DFT results

Formula	Symmetry	Case	Theory	Remark	Valence band maximum below the vacuum level [eV]	experiment
anatase titanium dioxide(110) surface	I4$_{1}$/amd, no. 141	4.0 Å thin film	r2SCAN meta-GGA	-	6.3	TiO2 (anatase, I41/amd): ionisation energy 7.3 eV (valence band maximum relative to vacuum)
ordered Cd$_{0.5}$Hg$_{0.5}$S	-	film, in (100) orientation,, film thickness ~10 Å, {110}-oriented with respect to the parent cubic axes	DFT-LDA	-	5.8	-
Sr2ScO3F	P4/nmm	(100) surface, 4.0 Å film	HSE06 hybrid DFT	-	5.6	-
BeAg2I4	I-42m	(101) face, 16.7 Å thick film	r2SCAN meta-GGA	-	6.3	-
rhodium(III) bromide	-	Te on the Br site ($\mathrm{Te_{Br}}$) in a sheet, substitution level 1/24	HISS	doubtful	7.6	-
InGeTe	R-3m	sheet, 1 layer	PBEsol+D3(BJ)	-	5.2	-
In2Ga2P3As	-	(11-20) film, about 10 Å thick (on the ordered crystal's own axes), with N for the outermost As	HSE06 hybrid DFT	-	5.5	-
KTlCdSnTe$_{4}$(010) surface	I222, no. 23	16.8 Å thin film	vdW-DF-cx	-	5.6	-
CaMgGe	Pnma	(001) surface, 4.1 Å film	HSEsol+SOC	-	2.8	-
BaSn$_{2}$Te$_{3}$(100) surface	C2/c, no. 15	14.0 Å thin film	GGA-PBEsol	-	5.3	-
SrMg$_{2}$P$_{2}$(11-20) surface	P-3m1, no. 164	8.6 Å thin film	HSE06 hybrid DFT	-	4.7	-
lithium stannate(100) surface	Cmc2$_{1}$, no. 36	15.1 Å thin film	optB88-vdW	-	6.5	-
Ag$_{2}$SiSe$_{3}$(010) surface	P2$_{1}$/c, no. 14	10.3 Å thin film	GGA-PBEsol	-	5.3	-
YCuOSe(100) surface	P4/nmm, no. 129	7.7 Å thin film	mBEEF	-	3.8	-
TiVO$_{4}$(110) surface	Pmma, no. 51	5.3 Å thin film	r2SCAN meta-GGA	-	5.6	-
HgPbO$_{3}$(11-20) surface	R-3, no. 148	5.8 Å thin film	GGA-PBEsol	-	6.8	-
CaSn$_{2}$S$_{5}$	Pmmn, no. 59	2D sheet, 3L	HSE06+D3(BJ)	-	7.0	-
CsBeF3	P212121	(100) surface, 4.8 Å film	GGA-PBEsol	-	7.4	-
K$_{2}$CdCl$_{4}$(100) surface	C2/m, no. 12	22.9 Å thin film	GGA-PBEsol	-	6.0	-
Mg$_{3}$SeTe$_{2}$(010) surface	Cc, no. 9	20.0 Å thin film	mTASK	-	6.1	-
ThNF	R-3m	(10-10) surface, 3.4 Å film	r2SCAN meta-GGA	-	4.8	-
FrZnAs(11-20) surface	P-6m2, no. 187	6.4 Å thin film	r2SCAN meta-GGA	-	3.4	-
Mg2AgAlS4	I-42m	(100) surface, 8.5 Å film	r2SCAN+rVV10	-	6.5	-
Bi$_{3}$InSb$_{2}$Te$_{9}$	Cm, no. 8	2D sheet, 2L	HSE06+D3(BJ)	doubtful	5.4	-
K2MnHgCl6	P-1	(110) surface, 7.2 Å film	HSE06 hybrid DFT	not the ground state	7.4	-
RbVBr$_{3}$	-	film, in (10-10) orientation,, thickness t ≈ 13 Å	r2SCAN meta-GGA	-	3.3	-
Ca$_{2}$FeN$_{2}$(001) surface	C2/m, no. 12	11.2 Å thin film	HSE06 hybrid DFT	not the ground state	2.3	-
BaBePH(11-20) surface	P3m1, no. 156	13.9 Å thin film	r2SCAN+D4	-	3.7	-
K2UO4	I4/mmm	(001) surface, 6.6 Å film	HSE06 hybrid DFT	-	4.7	-
Hf3Zr2S2Se8	-	sheet	r2SCAN meta-GGA	-	6.1	-
Sn2Se3	Pnma	(001) surface, 14.3 Å film	r2SCAN meta-GGA	-	5.3	-
K$_{4}$BeP$_{2}$(11-20) surface	R-3m, no. 166	13.8 Å thin film	r2SCAN+D3(BJ)-ATM	-	2.7	-